Computed values

At the HSE level, F on O's site next to Zn on Al's site in α-Al2O3 [R-3c] (in its lowest form at each charge) (remark: not checked against measurements) shows a ΔE$_f$ (q = 0) at a hydrostatic volume change ΔV/V$_0$ = -1.5% of 147 meV, a ΔE$_f$ (q = 0) at a hydrostatic volume change ΔV/V$_0$ = +1.5% of -146 meV, a change in defect formation energy at -2% biaxial strain in the (001) plane for charge state 0 of 326 meV, a change in defect formation energy at +2% biaxial strain in the (001) plane for charge state 0 of -340 meV, a ΔE$_{form}$ (-1% strain, uniaxial stress ∥ [100], q = 0, most stable orientation) of 43 meV and a ΔE$_{form}$ (+1% strain, uniaxial stress ∥ [100], q = 0, most stable orientation) of -81 meV.